ScMnRh2 (space group P4/mmm, tetragonal) | r2SCAN | total magnetic moment per atom 1.12 μB/atom
La6CuSn2 (space group P-62m, hexagonal) | r2SCAN | total magnetic moment per atom 0.16 μB/atom
Zr2Ti3Bi2 (space group C2/m, monoclinic) | r2SCAN | total magnetic moment per atom 0.00 μB/atom
NbFeP (space group P2_1/m, monoclinic) | r2SCAN | total magnetic moment per atom 0.00 μB/atom
Sc6PdGa2 (space group Immm) | r2SCAN | total magnetic moment per atom 0.05 μB/atom
GdBe13 (space group Fm-3c, cubic) | r2SCAN | total magnetic moment per atom 0.00 μB/atom
Pt2MnAl (space group I4/mmm) | r2SCAN | total magnetic moment per atom 0.00 μB/atom
RbUSeS (space group R3m, rhombohedral) | r2SCAN+rVV10 | total magnetic moment per atom 0.75 μB/atom
K4CrNp3S8 (space group R-3m) | r2SCAN+rVV10 | total magnetic moment per atom 0.94 μB/atom
Ca5Co2Sc2O12 (space group C2) | r2SCAN+U | total magnetic moment per atom 0.00 μB/atom
Gd6NiTe2 (space group P-62m, hexagonal) | r2SCAN+rVV10 | total magnetic moment per atom 5.26 μB/atom
MgTi5Mn4 (space group P4/mmm) | r2SCAN | total magnetic moment per atom 0.18 μB/atom
SrCuCoF6 (space group C2, monoclinic) | r2SCAN+U | total magnetic moment per atom 0.00 μB/atom
ScCo8 (space group I4/mmm, tetragonal) | r2SCAN | total magnetic moment per atom 1.46 μB/atom
Ba2NbMoO6 (space group Fm-3m, cubic) | r2SCAN+U | total magnetic moment per atom 0.00 μB/atom
La21Mo8C12Bi7 (space group Fm-3m, cubic) | r2SCAN | total magnetic moment per atom 0.00 μB/atom